## TiNbMo<sub>4</sub> in P2/m, 6 GPa
LAK results
electronic density of states near the Fermi level (within about 0.2 eV): 0.737 states/eV per atom

## In<sub>2</sub>NAs in R3m
DFT (PBE) results
electronic density of states near the Fermi level (within about 0.2 eV): 0.195 states/eV per atom

## HfCoNiSi<sub>2</sub> in I-4m2, +0.75% isotropic strain within the (100) plane
DFT (PBE) results
electronic density of states near the Fermi level (within about 0.2 eV): 0.543 states/eV per atom
spin polarization around the Fermi energy: 9.73 %
largest on-site spin moment: 0.550 μB

## ZrIr<sub>3</sub>B<sub>2</sub> in P6/mmm
optB88-vdW results
electronic density of states near the Fermi level (within about 0.2 eV): 0.383 states/eV per atom

## simple cubic Bi in Pm-3m
revPBE results
electronic density of states near the Fermi level (within about 0.2 eV): 0.590 states/eV per atom

## HfTaTi<sub>2</sub>Si<sub>4</sub> in Pmmm
r2SCAN meta-GGA results
electronic density of states near the Fermi level (within about 0.2 eV): 0.530 states/eV per atom

## fluorite-type platinum dialuminide
rVV10 results
electronic density of states near the Fermi level (within about 0.2 eV): 0.395 states/eV per atom
mean Fermi speed: 9.873 10⁵ m/s

## manganese bismuth in P6<sub>3</sub>/mmc, 3 GPa
revTPSS results
electronic density of states near the Fermi level (within about 0.2 eV): 0.437 states/eV per atom
mean Fermi speed: 6.157 10⁵ m/s
spin polarization around the Fermi energy: 9.68 %
largest on-site spin moment: 3.408 μB
measured: MnBi (low-temperature phase, NiAs type, P63/mmc) at ambient pressure: ordered moment 4 μB (for Mn, 10 K, neutron diffraction)

## Zn4ZrP2As2 in P4/mmm
DFT (PBEsol) results
electronic density of states near the Fermi level (within about 0.2 eV): 0.180 states/eV per atom

## Mo<sub>2</sub>Pt<sub>2</sub>Cu in I4mm, at the lattice parameters of Mo<sub>2</sub>Ag<sub>2</sub>Cu
DFT (PBEsol) results
electronic density of states near the Fermi level (within about 0.2 eV): 0.652 states/eV per atom

## In<sub>2</sub>HfTaSi<sub>2</sub> in P-3m1
LAK results
electronic density of states near the Fermi level (within about 0.2 eV): 0.351 states/eV per atom

## TaNbWC<sub>3</sub> in P3m1, -0.5% isotropic strain within the (0001) plane
optB86b-vdW results
electronic density of states near the Fermi level (within about 0.2 eV): 0.415 states/eV per atom